formula  symmetry  functional  result
cubic potassium telluride  #225  PET-OMAD-S+D3(BJ) (machine-learned potential)  enthalpy of formation -1.00 eV per atom
monoclinic GeBiSbTe4  #6  rev-vdW-DF2  mean interlayer spacing ⟨d⟩ 13.84 angstrom